Simulation summary

| Formula | Symmetry | Case | Functional | Computed min. direct gap [eV] |
|---|---|---|---|---|
| tetragonal SrPbCl₄ | P4/mmm, tetragonal | in the BaPbCl₄ lattice | DD-RSH-CAM+SOC | 5.758 |
| tetragonal Rb₂Mg₂PSb | P4mm, tetragonal | - | M06 | 2.388 |
| trigonal NaInGeF₆ | P312, trigonal | in the NaInSnF₆ lattice | r²SCAN0+SOC | 6.152 |
| rhombohedral CaGeTe₂ | R3̄m, rhombohedral | P = 1 GPa | DFT (LDA) | 1.474 |